Compound; System; Theory; Remark; Log10 of the uptake rate on Mo(110) over that on TiO2 (250 °C); Log10 of the uptake rate on Mo(110) over that on TiO2 (400 °C); Log10 of the uptake rate on Mo(110) over that on TiO2 (550 °C)
clean Mo(110) surface versus an a-TiO2 surface with 4.1 OH groups per nm²; "initial uptake of MoO2Cl2 after the inhibitor butanal (100 Pa; a layer with a one-molecule gap in each cell wherever it stays), precursor gas at 10 Pa"; transition-state theory on optB88-vdW//r²SCAN+rVV10 (no better than guessing on published processes); "r2SCAN+rVV10 missed its lab check on sticking probabilities; first steps on ideal surfaces, not a film's selectivity; one patch of a glass that a learned potential made; this approach missed its lab check on selectivity; uptake on Mo(110) is rough; uptake on TiO2 is rough"; 0.0; 0.0; -0.1